First-principles data

compound & symmetry & case & method & ionization energy [eV] \\
\hline
NiSn(SO4)2 & C2/m & (100) surface, ending in half a plane of O over O, from the bulk band edges & r2SCAN+U & 8.01 \\
C$_{10}$H$_8$N$_6$Se$_2$Zn (001) surface & Cmce, No. 64 & Se termination above C, N (out of C$_2$N$_3$) and Zn, from the bulk band edges & DFT-HSE06 & 7.85 \\
CuGaSeS & Cc & (11-1) surface, ending in S over Ga, from the bulk band edges & DFT-r2SCAN & 5.30 \\
Sr$_2$Ca$_2$SbAsO (100) surface & I4mm, No. 107 & Sr$_2$Ca$_2$SbAsO termination above Sr$_2$Ca$_2$SbAsO, from the bulk band edges & r2SCAN+rVV10 & 3.70 \\
Ba$_4$CoNbO$_8$ (010) surface & Cmmm, No. 65 & O termination above Ba$_2$O, from the bulk band edges & r2SCAN+U & 3.17 \\
K$_3$AuSn$_4$ (100) surface & Pmmn, No. 59 & Sn termination above K$_3$AuSn$_2$, from the bulk band edges & DFT-HSE06 & 3.87 \\
CdI2-type magnesium diiodide (10-10) surface & - & I termination above Mg, from the bulk band edges & r2SCAN+rVV10 & 6.95 \\
stannite CCdTS (102) surface & I-42m, No. 121 & 2 S termination above Cu$_2$CdSn, from the bulk band edges & DFT-r2SCAN & 5.39 \\
SrRh$_2$O$_4$ (001) surface & Pmmn, No. 59 & a half layer of Rh termination above Sr, from the bulk band edges & DFT-HSE06 & 4.55 \\
spinel manganese(II) chromite (100) surface & - & a half layer of Mn termination above 2 O, from the bulk band edges & DFT-HSE06 & 5.44 \\
marokite (CaMn$_2$O$_4$) & - & (100) face, Ca termination above O and Mn$_2$O$_3$, from the bulk band edges & DFT-HSE06 & 4.13 \\
alpha-calcium tetrahydroborate (011) surface & Fddd, No. 70 & B termination above 3 H, from the bulk band edges & DFT-r2SCAN & 8.37 \\